Computed values

r2SCAN gives the (010) face of ordered Cd0.5Zn0.5O (Cm) (5.1 Å thick film) an ionization potential of 5.9 eV.

r2SCAN+rVV10 predicts that Y3Ag2AuMg3 (Amm2) (remark: doubtful: it includes the strain energy of another functional's geometry) has an energy relative to the composition-weighted average of YAgMg and YAuMg in their P-62m forms of -0.583 meV per atom.

HSE06@PBE predicts that an isolated sheet of Pt4O4SeS3 (P3m1) (1 monolayer) (remark: doubtful) has an ionization potential of 6.4 eV.

LDA gives the Pb(Ga) defect (3-fold site) in Ga2Al2N3As (Cm) (12.5% Pb doping) (remark: doubtful) an electronic density of states near the Fermi level (within about 0.4 eV) of 0.087 states/eV per atom.

r2SCAN predicts that a sheet of WSSe (R3m) (1 layer) has a direction-averaged hole mass m_h (harmonic mean) of 0.471 mₑ.

r2SCAN predicts that IrWO5 (Amm2) (remark: doubtful: it includes the strain energy of another functional's geometry) has an enthalpy of formation of -1.5 eV per atom.

rSCAN gives the (111) face of RhAl3 (Pm-3m) (17.7 Å thick film) an electronic density of states near the Fermi level (within about 0.2 eV) of 0.252 states/eV per atom.

PET-OMAD-S (machine-learned potential) gives Ba2N (dibarium nitride) (R-3m) an enthalpy of formation of -0.5 eV per atom.

PBEsol predicts that ordered ZrSi0.5Ge0.5 (Pmn21) has an electronic density of states near the Fermi level (within about 0.2 eV) of 0.237 states/eV per atom.

HSE06 predicts that ordered InP0.5As0.5 (R3m) has a calculated largest spacing between adjacent energy levels near the Fermi level of 0.702 eV and a calculated energy gap between occupied and unoccupied states of 0.702 eV.

r2SCAN predicts that LaScAs2O8 (I-4m2) (remark: doubtful) has a direction-averaged hole mass m_h (harmonic mean) of 1.711 mₑ.

PBE gives the (010) surface of Mo4Ag (Fmmm) (6.6 Å film) a work function φ of 4.6 eV.

revPBE gives the Vac(La)⁰ defect in LaRh3B2 (P6/mmm) (36 atoms per supercell, pure elements as reference) (remark: doubtful: it includes the strain energy of another functional's geometry) a formation enthalpy of 2.1 eV.

r2SCAN gives In2GaTe2Se (P3m1) a unit-cell edge length a of 4.253 Å and a c lattice constant of 10.40 Å.

r2SCAN predicts that the H(i)⁰ defect in HfGe5N8 (I-4) (simulation box of 28 atoms) has a calculated largest spacing between adjacent energy levels near the Fermi level of 1.527 eV and a calculated energy gap between occupied and unoccupied states of 0.000 eV.

PBEsol predicts that CdGa2O4 (cadmium gallate) (R3m) has an electron effective mass m* of 0.20 mₑ.

PBEsol predicts that the (010) face of CdPbO2 (P21/m) (8.0 Å thick film) has an E_surf of 0.4 J/m².

MACE-MPA-0 (machine-learned potential) gives TiV3Co8Sn4 (Pm-3m) an atomic volume of 14 A^3/atom.

PBE gives the (010) face of ordered Hf0.5Ti0.5N (C2/m) (6.1 Å thick film) (remark: doubtful: it includes the strain energy of another functional's geometry) an E_surf of 2.8 J/m².

LDA gives WMo3Te3S2Se3 (Pm) (remark: doubtful: it includes the strain energy of another functional's geometry) an energy relative to the composition-weighted average of WMo3S5Se3 and WMo3Te5Se3 in their Pm forms of 15.30 meV per atom.

HSE06@PBE gives Hf3SSe5 (P3m1) a calculated largest spacing between adjacent energy levels near the Fermi level of 1.256 eV and a calculated energy gap between occupied and unoccupied states of 1.256 eV.

PBE predicts that the Pb(Sc) defect (site 1 of 2) in Y2Sc2AlN5 (Cm) (10% Pb doping) has a calculated largest spacing between adjacent energy levels near the Fermi level of 0.512 eV and a calculated energy gap between occupied and unoccupied states of 0.000 eV.

r2SCAN predicts that a neutral Si vacancy (site 14 of 15) in GeSi15 (Cm) (48-atom cell, Si-rich) (remark: doubtful) has a formation enthalpy of 3.0 eV.

WC predicts that the Sb(Ge) defect (site 2 of 2) in ordered Ge1.5Si1.5N4 (C2) (1/6 substitution) (remark: doubtful: it includes the strain energy of another functional's geometry) has a substitution energy E_sub of 3.7 eV.